DFT results

With rev-vdW-DF2, we obtain for an ordered monolayer of the thiol C7H8S (R-SH → RS* + ½ H2, R = benzyl) on clean copper (111) surface (3.64 × 10¹⁴ molecules/cm², 1 per cell) (remark: this kind of calculation missed its lab check; without the metal adatoms that real thiolates bind) a ML thickness (top atom of uncoated substrate to top atom of film, leaving out H) of 6.1 Å.
Calculations on an ordered monolayer of the aminosilane C15H35NSi (O-H* + R-SiMe2(NMe2) → O-SiMe2R* + HNMe2, R = undecyl) on OH-terminated α-Al2O3(0001) with a bridging OH density of 15.3 nm⁻² (2.56 × 10¹⁴ molecules/cm², 2 per cell) with rev-vdW-DF2 (remark: this kind of calculation missed its lab check) yield a ML thickness (top atom of uncoated substrate to top atom of film, leaving out H) of 9.6 Å.
With rev-vdW-DF2, we obtain for an ordered monolayer of the thiol C7H8S (R-SH → RS* + ½ H2, R = benzyl) on clean ruthenium (0001) surface (4.54 × 10¹⁴ molecules/cm², 2 per cell) (remark: this kind of calculation missed its lab check) a ML thickness (top atom of uncoated substrate to top atom of film, leaving out H) of 6.7 Å.
Calculations on an ordered monolayer of the aminosilane C22H49NSi (O-H* + R-SiMe2(NMe2) → O-SiMe2R* + HNMe2, R = octadecyl) on hydroxylated α-quartz SiO2(0001) (9.7 geminal silanols/nm²) (1.95 × 10¹⁴ molecules/cm², 2 per cell) with rev-vdW-DF2 (remark: this kind of calculation missed its lab check) yield a ML thickness (top atom of uncoated substrate to top atom of film, leaving out H) of 10.8 Å.
Calculations on an ordered monolayer of the carboxylic acid C13H23F3O2 (R-COOH → RCOO* + ½ H2, R = 12,12,12-trifluorododecyl) on bare Mo(110) (4.77 molecules per nm², 1 per cell) with rev-vdW-DF2 (remark: this kind of calculation missed its lab check; a carboxylate has bent over, and binds through its carbon too) yield a ML thickness (top atom of uncoated substrate to top atom of film, leaving out H) of 15.9 Å.
Calculations on an ordered monolayer of the phosphonic acid C12H11O3P (R-PO(OH)2 → RPO3H* + H*, R = biphenyl-4-yl, H* on a surface anion) on bare m-HfO2(-111) surface (4.58 × 10¹⁴ molecules/cm², 2 per cell) with rev-vdW-DF2 (remark: this kind of calculation missed its lab check; a proton has passed between the heads, so the equation gives their average form) yield a ML thickness (top atom of uncoated substrate to top atom of film, leaving out H) of 10.1 Å.
Calculations on an ordered monolayer of the phosphonic acid C11H25O3P (R-PO(OH)2 → RPO3H* + ½ H2, R = undecyl) on bare Co(0001) (3.17 molecules per nm², 1 per cell) with rev-vdW-DF2 (remark: this kind of calculation missed its lab check) yield a ML thickness (top atom of uncoated substrate to top atom of film, leaving out H) of 11.3 Å.
With rev-vdW-DF2, we obtain for an ordered monolayer of the phosphonic acid C12H24F3O3P (R-PO(OH)2 → RPO3H* + H*, R = 12,12,12-trifluorododecyl, H* on a surface anion) on bare Cu2O(111) (2.15 molecules per nm², 2 per cell) (remark: this kind of calculation missed its lab check; a non-stoichiometric surface may be more stable; a proton has passed between the heads, so the equation gives their average form; includes a rearrangement of the surface) a ML thickness (top atom of uncoated substrate to top atom of film, leaving out H) of 9.6 Å.
Calculations on an ordered monolayer of the alcohol C18H38O (R-OH → RO* + ½ H2, R = octadecyl) on clean tungsten (110) surface (4.72 × 10¹⁴ molecules/cm², 1 per cell) with rev-vdW-DF2 (remark: this kind of calculation missed its lab check) yield a ML thickness (top atom of uncoated substrate to top atom of film, leaving out H) of 20.6 Å.